Pb<sub>4</sub>Zn<sub>3</sub>SnSe<sub>4</sub>Te<sub>4</sub> (space group C2/m, monoclinic) by MACE-MPA-0 (machine-learned potential) => formation enthalpy -0.35 eV/atom
CeAgSi<sub>2</sub> (space group Cmcm, orthorhombic) by PBEsol+SOC => total magnetic moment per atom 0.07 Bohr magnetons per atom
Sc8C3O (space group R-3m) by PBEsol => density of states within about 0.4 eV of the Fermi energy 0.710 states/eV per atom
Ag<sub>4</sub>TeO<sub>5</sub>(001) slab (space group I4/m, tetragonal), 5.9 Å slab by r²SCAN+SOC => E<sub>vac</sub> − E<sub>CBM</sub> 5.04 eV